Computed values

1. L10 NiFe: LDA N(E) within ~0.4 eV of EF 0.929 states/eV per atom, spin polarisation near the Fermi level -5.97 %, largest atomic spin magnetic moment 2.401 μB; vs measured: Fe0.5Ni0.5 (alloy, Fm-3m): ordered moment = 2.54 μB (single crystal, for Fe, 300 K, disordered, neutron scattering)